Simulation summary

compound & functional & remark & standard deviation across sites of the lowest single-step barrier for H2 formation from two metal-bound H atoms in charge state 0 [eV] \\
\hline
doubly H-occupied O vacancy in amorphous indium zinc oxide (In/Zn = 1/3) & DFT-HSE06 & a learned potential made the glass; not checked against measurements; in r2SCAN it would probably ionise first at some sites; a larger cell would probably lower r2SCAN's barrier at most sites & 0.41 \\